Computed values

[r²SCAN] polar orthorhombic Hf0.5Zr0.5O2 whose cation sites are 3.12% Gd and 3.12% Sc, with 1.56% of the O sites vacant to compensate, stress-free, one Hf15Zr15GdScO63 SQS, monodomain, 1 = long axis, 3 = polarization direction with fluorite as the nonpolar reference (remark: not checked against measurements): e33 = -1.29 C/m2, e31 = -1.52 C/m2, e32 = -1.64 C/m2, e15 = -0.21 C/m2, e24 = 0.64 C/m2
[GGA-PBEsol] polar Pca2₁ Hf0.5Zr0.5O2 containing Zn on 3.12% of cation sites together with compensating O-site vacancies on 1.56% of O sites, stress-free, one Zr16Hf15ZnO63 SQS, monodomain, 1 = long axis, 3 = polarization direction with fluorite as the nonpolar reference (remark: not checked against measurements): e33 = -1.31 C/m2, e31 = -1.48 C/m2, e32 = -1.59 C/m2, e15 = -0.21 C/m2, e24 = 0.69 C/m2
[DFT-LDA] wurtzite ZnO co-doped with Li (25% of cation sites) and In (25% of cation sites), fully relaxed, single Zn24Li12In12O48 SQS, single domain (remark: not checked against measurements; the gap is narrow, which makes responses unsure): e33 = 1.79 C/m2, e31 = -0.76 C/m2, e15 = -0.55 C/m2, effective piezoelectric stress coefficient e31,f of a clamped film = -2.12 C/m2
[HSE] wurtzite-type ZnO with beryllium substituted on 4.17% of the cation sites, fully relaxed, single Zn46Be2O48 SQS, single domain (remark: not checked against measurements): e33 = 1.14 C/m2, e31 = -0.56 C/m2, e15 = -0.43 C/m2, effective piezoelectric stress coefficient e31,f of a clamped film = -1.09 C/m2